Calculated properties

Within r²SCAN, CuNi8Co4 (space group No. 12) is found to have an EFG tensor eigenvalue V_zz for Cu of -0.82 ×10²¹ V/m², an asymmetry parameter η of the Cu EFG tensor of 0.37, a Cu quadrupolar coupling magnitude of 4.35 MHz and a position of the highest-frequency peak in the copper NQR spectrum of 2.23 MHz.
UCsCl6 (space group No. 166) was studied in HSE06, where its largest absolute integrated magnetization in any U atomic sphere equals 1.06 μB.
Within r²SCAN, Cu2Pd7 (space group No. 162) is found to have a Pd 4d projected DOS at the Fermi level (states/eV per Pd atom) of 1.40 and a Cu 3d projected DOS at the Fermi level (states/eV per Cu atom) of 0.40.
PtZrSc2O (space group No. 123) was studied in r²SCAN, where its bulk modulus B equals 154 GPa.